| Compound | Space group | Case | Functional | Remark | Result |
|---|---|---|---|---|---|
| CuNH3Cl | I213 | - | HSE06 | - | calculated band gap 3.66 eV |
| MgZrAg | P4/nmm | - | r²SCAN | - | energy of formation -0.14 eV/atom |
| Cr6Ta7 | R-3m | - | r²SCAN | - | density 13.23 g/cm³; energy above competing phases 84 meV/atom; cohesive energy 5.82 eV/atom; states at Fermi level 0.84 per eV per atom |
| ZnCu2SiS4 | Pmn21 | - | r2SCAN+rVV10 | - | bulk modulus 90 GPa |
| CaGe2O5 | Cmce | - | HSE06 | - | calculated least direct gap 4.30 eV; calculated band gap with spin-orbit coupling 4.30 eV |
| P | P-1 | (1-10) surface | r2SCAN+rVV10 | - | surface energy 0.15 J/m2 |
| BaSi4O9 | P321 | - | Boltzmann equation in r2SCAN | - | share of the lattice thermal conductivity that is tunnelling between modes at 300 K by the Boltzmann equation in r2SCAN 10.64 %; mean width of the phonons, as a share of their frequency, at 300 K by the Boltzmann equation in r2SCAN 0.80 % |
| Co3GdSi2 | Imma | - | r2SCAN+DMFT at 600 K with a fixed double counting, paramagnetic, with an assumed rate for phonons | with mostly assumed scattering | resistivity at 600 K by DMFT 96 μΩ cm; Seebeck coefficient at 600 K by DMFT -1.6 μV/K |
| TaIn3O7 | P-1 | - | HSE06 | - | calculated least direct gap 3.23 eV; density 7.80 g/cm³; energy above competing phases 106 meV/atom |
| sodalite-type Al6Ca4O13 | - | - | r²SCAN | - | shear modulus 35 GPa; Young's modulus 95 GPa |
| Mn3WO6 | R-3 | - | Boltzmann equation in r2SCAN | without scattering by spins | ratio of the best direction's lattice thermal conductivity to the worst's at 300 K by the Boltzmann equation in r2SCAN 1.24; lattice thermal conductivity in its worst direction at 300 K by the Boltzmann equation in r2SCAN 1.62 W/(m K); mean lattice thermal conductivity in r2SCAN at 300 K 1.88 W/(m K) |
| Zn3Ag2La | P6/mmm | - | r²SCAN | - | net moment 0.00 μB/atom |